compound & case & theory & remark & result \\
\hline
(0001) surface of β-Si$_3$N$_4$ bearing 6.0 NH$_2$ and 6.0 NH per square nanometer & band of the rock of NH2 bonded to Si (2 modes per cell) at the reacting site before the step N-H* + SiMe2(NMe2)2 → N-SiMe(NMe2)2* + CH4, 1.5 nm² supercell & rev-vdW-DF2 & such values missed their lab check in r2SCAN+rVV10; less sure, as it couples to atoms that were held & harmonic band position averaged over modes with intensities as weights 871 cm^-1 \\
H/Si(001)-(2×1) & band of the Si-H stretch of SiH bonded to three Si (one mode per cell) at the reacting site after the step BH3(g) + H* → BH2* + H2(g) (at a surface Ge atom next to Si), 2.4 nm² supercell & rev-vdW-DF2 & the product may have lower forms & harmonic frequency ω 2110 cm^-1 \\
hydroxylated m-HfO$_2$(-111) (2.3 terminal OH and 2.3 μ-OH per nm²) & band of the O-H stretch of OH bonded to two Hf (one mode per cell) at the reacting site before the step O-H* + O-HfCl3* → (O)2HfCl2* + HCl (earlier: HfCl4 binds at O-H and loses Cl as HCl), 1.3 nm² supercell & rev-vdW-DF2 & such values missed their lab check in r2SCAN+rVV10 & harmonic frequency ω 3654 cm^-1 \\
hydroxylated α-cristobalite SiO$_2$(101) (single silanols, 4.9 OH/nm²) & band of the O-H stretch of hydrogen-bonded OH bonded to Hf and Si (one mode per cell) at the reacting site after the step O-H* + HfBr4 → O-HfBr3* + HBr, 1.6 nm² supercell & PBEsol & such values missed their lab check in r2SCAN+rVV10; the product may have lower forms & harmonic frequency ω 3237 cm^-1 \\